Simulation summary

m-O2Zr, Ni at an interstitial site (Ni_i), lowest-energy structure on the migration pathway by DFT (r2SCAN) (remark: not checked against measurements) → relaxation volume of the defect with charge 0 5.3 Å3
gaseous WO2Cl2⁻, doublet, anion of: dichlorodioxotungsten by ωB97X-D3(BJ) → zero-point energy E_ZP 0.222 eV, harmonic wavenumber of the lowest-frequency vibration 128 1/cm, highest harmonic frequency 1016 1/cm
a-InGaZnO4 cooled at a rate of 270 × 10¹² K/s, O atom (neighbours Zn at 1.90 Å (which has 4 O), Zn at 1.97 Å (4 O), Zn at 2.01 Å (4 O), In at 2.27 Å (6 O)), quenched, defect-free, sample ID 3, 1 eV broadening applied, energy calibrant: measured ZnO peak by r2SCAN with a full core hole (remark: not checked against measurements; a learned potential made the glass) → σ_peak (O K-edge absorption, 1st of 3 peaks) 1.08 Mb, σ_peak (O K-edge, 2nd of 3 peaks) 0.80 Mb, O K-edge absorption cross section at the 3rd of 3 peaks 0.37 Mb
non-crystalline In–Ga–Zn oxide with [In]:[Ga]:[Zn] = 1:2:1, O atom (bonded to 1 In, 1 Ga and 1 Zn; 2.81 Å from the defect) at an O vacancy holding one H (charge +1; as H on metal; the missing O was bonded to 3 Ga; nearest metals Ga at 1.9 Å, Ga at 2.3 Å, Ga at 2.3 Å, Zn at 2.5 Å and Ga at 3.4 Å) by DFT (r2SCAN) (remark: such values missed their lab check; a learned potential made the glass) → ¹⁷O C_Q 5.69 MHz, electric-field-gradient (EFG) asymmetry η 0.10
one Ni atom adsorbed on the Cu(111) slab with an applied equibiaxial tensile strain of 1.5% by transition-state theory on r2SCAN+rVV10 (remark: not checked against measurements; only a scale, as the barrier is under 3 kT) → k_hop per path along the easiest direction (T = 25 °C) 2.4e+11 s⁻¹, k_hop per path along the easiest direction (T = 100 °C) 3.7e+11 s⁻¹, k_hop per path along the easiest direction (T = 250 °C) 6.2e+11 s⁻¹, k_hop per path along the easiest direction (T = 400 °C) 8.2e+11 s⁻¹
amorphous SiO2 with 4.1 OH/nm², reaction Ru(tmm)(CO)3 → Ru(tmm)(CO)2* + CO (Ru(tmm)(CO)3 = tricarbonyl(trimethylenemethane)ruthenium) at a full inhibitor layer of tris(dimethylamino)(methyl)silane (bound by SiMe(NMe2)3 + H* → SiC5H15N2* + C2H7N; 1.4 per nm²), simulation cell cross-section 1.45 nm² by r2SCAN+rVV10 (remark: one patch of a glass that a learned potential made; the slab has a lower form) → QTAIM charge of the reacting O atom at the transition state -1.67 e, QTAIM charge of the reacting Ru atom at the transition state 0.84 e, QTAIM charge of the reacting C atom at the transition state 1.17 e
added Mo atom in a-SiOCN (11% H), q = +1 e, averaged over the simulation cells by HSE06 on r2SCAN geometries (remark: not checked against measurements; the glass is a bond-switching model; an electronic state is unsure; a lower path may be missing) → activation barrier for moving 10 Å from the ground-state site 1.97 eV
Pca2_1 HfO2 (001) slab in vacuum (6 cation layers), c-axis polarization, 1×2 cell (52 Å²) containing 1 O vacancy and 2 La in place of Hf, the dopants in the outermost cation plane on the P− side, with 2 OH⁻ adsorbed on P+ and 2 H⁺ on P− by r2SCAN+rVV10 (remark: not checked against measurements; includes a lasting rearrangement of the host; sensitive to the arrangement of H; the k-mesh can miss a band edge) → ionization energy at the positive polar face 6.68 eV, IP (P⁻ surface) 5.17 eV, electron affinity E_vac − E_C on the side with positive bound polarization charge 2.41 eV, EA of the negatively polarized surface 0.90 eV, computed E_gap (counting any surface states) 4.26 eV
the first transition state in the aqueous oxidation of the Si-Si bond of Si(SiH3)(OH)2-SiH3 (a cluster model of silicon) by H2O2 with H3O⁺, 3 further explicit waters, etchant at 1 mol/L, its parts already together, multistep oxidation; at this point: Si-O forms and H transfer by B3LYP-D4/C-PCM → distance between the central Si and the leaving Si 2.352 angstrom, magnitude of the imaginary wavenumber 399 1/cm, d(Si–O) of the forming bond 1.934 angstrom, ∠(forming bond, bond to LG) 91 °
Ru(0001), with a quarter layer of O in hcp hollows (2×2), C atom (bonded to 3 H and N; one of 8 alike) of intact adsorbed Ti(NMe2)4, coverage 0.99 per nm² by RPBE ΔSCF on r2SCAN+rVV10 geometries (remark: its lab check passed, but had no case like this) → BE(C 1s) relative to the Fermi edge with single-line experimental calibration 285.18 eV
clean (001) surface of C54-type TiSi2, trichloro(cyclopentadienyl)hafnium adsorbed, A = 1.57 nm², P = 10 Pa by transition-state theory on r2SCAN+rVV10 (remark: not checked against measurements; includes a rearrangement of the surface; the slab has a lower form) → log10 of the equilibrium fractional coverage of the molecular (non-dissociated) precursor state at 250 °C, ignoring its reactions 0.0
the gas-phase dissociative ionization e⁻ + PbOCl2 → PbOCl + Cl⁺ + 2 e⁻ by r2SCAN-D4//ωB97X-D3(BJ) (remark: not checked against measurements) → 0 K thermochemical threshold energy 14.71 eV
gaseous SnH2Et, name: ethyldihydridotin by binary-encounter-Bethe (BEB) theory on Hartree-Fock orbitals with an ωB97M-V threshold (remark: not checked against measurements) → peak total electron-impact ionisation cross-section 10.7 Å², electron energy E_max at peak ionization cross section 62 eV
fluorinated β-Ga2O3(010), with 2.9 terminal F and 8.7 bridging F per nm², surface Ga atom (bonded to 2 F and 3 O; 1.6 Å below the surface's top heavy atom; one of 4 alike) by r2SCAN ΔSCF on r2SCAN+rVV10 geometries (remark: its lab check passed, but had no case like this; the surface is metastable, as it has a lower form) → Ga 2p3/2 chemical shift referenced to the substrate's own Ga 2p3/2 line 0.07 eV, initial-state contribution to the Ga 2p3/2 core-level shift relative to the substrate peak -0.40 eV, Ga 2p3/2 core-level shift from the substrate line (final-state part only) 0.47 eV
(CH3)2NNH2 on Mo(110) by rev-vdW-DF2 (remark: this method missed its lab check on binding energies) → Gibbs adsorption energy within the harmonic approximation at 200 °C and 10 Pa -0.39 eV, Gibbs adsorption energy within the harmonic approximation at 300 °C and 10 Pa -0.12 eV, Gibbs adsorption energy within the harmonic approximation at 400 °C and 10 Pa 0.16 eV
diffusion of the Si vacancy along the (211) twin boundary in C11b WSi2 by DFT (PBEsol) (remark: not checked against measurements) → migration barrier E_m, [1-20] direction 1.03 eV, migration barrier E_m, [21-5] direction 1.03 eV, migration barrier along the easiest direction, referenced to bulk 0.36 eV, migration barrier in the easiest direction minus the bulk's, plus the segregation energy -0.66 eV
wurtzite AlN alloyed with La at 25% of the cation sites, fully relaxed Al36La12N48 supercell, one special quasi-random structure by r2SCAN+rVV10 (remark: this method missed its lab check) → ion-clamped dielectric constant perpendicular to c 5.59, ion-clamped dielectric constant parallel to c 5.63
the gas-phase dissociative electron attachment e⁻ + RuCl(NH2) → RuCl + NH2⁻ by ωB97M-V//ωB97X-D3(BJ) (remark: not checked against measurements) → 0 K thermochemical threshold energy 2.24 eV
monoclinic HfO2, vanadium on the Hf site, +1 charge state, 1 × 10²⁰ defects per cm³, excluding scattering by free carriers, isotropic average by r2SCAN + T-matrix and Boltzmann transport (remark: this method missed its lab check on dopants that give free carriers; the defect's scattering is probably a little low; the host's anharmonic force constants fit less well than usual) → lattice thermal conductivity κ_L at 300 K for a boundary mean free path of 20 nm 4.73 W/m-K, lattice thermal conductivity κ_L at 300 K for a boundary mean free path of 100 nm 7.03 W/m-K, lattice thermal conductivity κ_L at 300 K for a boundary mean free path of 1000 nm 9.62 W/m-K
Ge(100)-(2×1):H with one H per dimer atom, etch step (*Ge)2(*GeH)GeH + HF(g) + NH3(g) → (*Ge)2(*GeH)GeF + H2(g) + NH3(g) (HF replacing H, with NH3 as the proton's relay), supercell cross-section 1.28 nm² by HSE06-D3(BJ)//r2SCAN+rVV10 with a ωB97M-V cluster correction (remark: r2SCAN+rVV10 missed its lab check on barriers) → activation energy from the adsorbed state 1.49 eV, barrier height relative to the separated reactants 0.60 eV, E(TS) − E(adsorbed products) 1.37 eV
the gas-phase dissociative ionization e⁻ + Ir(iPr-amd) → Ir⁺ + iPr-amd + 2 e⁻, iPr-amd: N,N'-diisopropylacetamidinato by r2SCAN-D4//ωB97X-D3(BJ) (remark: not checked against measurements; a ground state's spin is unsure) → 0 K thermochemical threshold energy 12.04 eV
non-crystalline HfAl2O5, reaction Al-O + NH3 → Al-NH2 + H-O of one molecule with one Al-O bond, one typical bond, r = 1.85 Å, θ(Al–O–Al) = 100°/131° to it, nearest neighbors of attacked Al: 5 O, of leaving O: 3 Al by r2SCAN+rVV10 (remark: barely checked against measurements; a learned potential made the glass; other bonds change too; probably about 0.2 eV too low, to judge by coupled cluster on molecules; the search is unsure in glasses with a metal) → transition-state energy relative to the gas-phase molecule and pristine glass 2.56 eV
substitutional Ru at the Co site 0.9 Å below the Co/Si-terminated CoSi(100) surface by BEEF-vdW on rescaled rev-vdW-DF2 geometries (remark: the same calculation in rev-vdW-DF2 missed its lab check on pure metals; the clean slab may be magnetic) → substitution energy ΔE_sub (Ru source: solid Ru, Co sink: bulk ferromagnetic Co) -0.09 eV
Si(110) surface with each topmost Si atom bonded to one H atom, etch step (*Si)SiF3 + HF(g) + NH3(g) → *SiH + NH3(g) + SiF4(g) (HF breaking the last Si-Si back bond, with NH3 as the proton's relay; once the site has reacted with 2 HF), supercell cross-section 1.25 nm² by r2SCAN+rVV10 (remark: its k-points omit Γ, so the gap may be too wide) → energy of the highest occupied state of the initial slab, referenced to vacuum -5.54 eV, LUMO level of the slab before the etch step (E_vac = 0) -3.48 eV
gaseous HfI4, name: hafnium tetraiodide by PBE0-D3(BJ)//ωB97X-D3(BJ) (remark: not checked against measurements) → vertical ionization energy 9.17 eV, first adiabatic ionization energy 9.19 eV, adiabatic electron affinity 1.59 eV
VN(111)/Pca2_1-HfO2(111)/VN(111) junction in short circuit with N termination of both electrodes, 6 cation planes thick, rock-salt VN strained to fit the film, abrupt single-domain model, polarization counted from cubic fluorite, at the interface that the polarization points toward by r2SCAN+rVV10 (remark: not checked against measurements; the electrode is strained by up to 7.3%; an electrode reconstructed) → distance between the film's outermost cation plane and the first electrode plane 3.20 angstrom, first-layer buckling of the electrode 2.61 angstrom, Bader charge summed over the near half of the electrode, per interface area -1.48 e/nm², mean QTAIM charge of the outermost O atoms in the film -1.28 e, maximum vertical offset Δz of the film's O from its outermost cations (positive toward the electrode) 1.43 angstrom
Mo(NH)Cl3(ad) → MoNCl3(ad) + H(ad) on β-Mo2N(001) (Mo/N-terminated) by harmonic transition-state theory on RPBE//rev-vdW-DF2 (remark: the program warned about an electronic state) → log10(k_f/s⁻¹) at 200 °C 3.4, log10(k_f/s⁻¹) at 300 °C 5.1, log10(k_f/s⁻¹) at 400 °C 6.3
Al (775) surface (#225), vicinal to (111), no surface reconstruction by LDA on rescaled PBEsol geometries (remark: not checked against measurements) → γ_surf 1.06 J m-2 [measured: Al (fcc, Fm-3m): mean surface energy 1.169 J/m² (polycrystal, ultrasonic measurement)]
ethylenediamine-assisted hydrolysis of the Si–N bond in the silicon nitride cluster model Si(OH)3-NH2 in aqueous solution, extra explicit waters: 3, etchant: 1 M, mechanism: associative by r2SCAN-D4/SMD//B3LYP-D4 (remark: this method missed its lab check) → Gibbs energy change ΔG for forming the prereaction complex from the separated reactants at 25 °C -5.2 kJ mol⁻¹, free energy of TS1 (Si–O formation with H transfer) relative to the isolated reactants at 25 °C 29.6 kJ mol⁻¹, free energy of intermediate 1 (adduct) at 25 °C with respect to the separated reactants -2.2 kJ mol⁻¹, free energy of intermediate 2 (an adduct) with respect to the isolated reactants at 25 °C -18.1 kJ mol⁻¹, ΔG(TS3, Si–N cleavage) vs. separated reactants at 25 °C -1.9 kJ mol⁻¹, Gibbs free energy of the product complex relative to the separated reactants at 25 °C -51.5 kJ mol⁻¹
non-crystalline In–Ga–Zn oxide with [In]:[Ga]:[Zn] = 5:1:6, O atom (bonded to 2 In and 2 Zn at 1.94 to 2.23 Å), defect-free, melt-quenched sample 2 by DFT (r2SCAN) (remark: such values missed their lab check; a learned potential made the glass) → ¹⁷O C_Q 2.73 MHz, electric-field-gradient (EFG) asymmetry η 0.57
surface reaction NH3(ads) + F(ads) → NH2(ads) + HF(ads) on Ni-terminated δ-Ni2Si(100) in the b < a < c setting by rev-vdW-DF2 (remark: this method missed its lab check) → ΔE‡ from the separately adsorbed reactants 1.14 eV
cubic O3Sc2, H at an interstitial site (H_i), charge -1, atom: O with 4 Sc at 2.03 to 2.14 Å, 2.3 Å from the defect by PBEsol ΔSCF on r2SCAN geometries (remark: such values missed their lab check) → O 1s core-level shift (CLS) referenced to the ideal bulk crystal -0.31 eV